DFT results

When neutral Ga_Sb (next to 3 Al and 1 Ga) in Al5GaAs4Sb2 (P1) (24-atom host supercell, chemical potentials taken from the elemental phases) is calculated with SCAN (remark: doubtful: it includes the strain energy of another functional's geometry), the defect formation energy is 1.7 eV.

When neutral Se_i in Nb2Se3 (P-1) (30-site supercell, μ_Se at the Se-rich limit) is calculated with PET-OMAD-S (machine-learned potential), the defect formation energy is 2.9 eV.

We ran PW91 on neutral v_S in Rh2CuS4 (I41/amd) (28-atom host supercell, chemical potentials taken from the elemental phases) (remark: doubtful: it includes the strain energy of another functional's geometry) and found that its defect formation energy is 2.0 eV.

We ran DFT-r2SCAN on neutral v_Mo in MoWNb (P3m1) (27-atom host supercell, chemical potentials taken from the elemental phases) (remark: doubtful) and found that its defect formation energy is 4.3 eV.